DFT results

Formula; Space group; Functional; Free-carrier plasma energy without interband screening [eV]; Smallest principal value of unscreened ħω_p [eV]; Lowest plasmon excitation energy [eV]; Plasmonic FOM (−Re ε/Im ε) at 633 nm; Opaque-surface solar absorptance α_sol [%]; Daylight transmittance of a 10 nm film [%]
La₂MgIn; #123; r2SCAN; 2.84; 2.72; 11.16; 0.14; 42; 22
Pt₄CuAl₃; #139; r2SCAN; 5.36; 4.85; 19.55; 0.37; 37; 35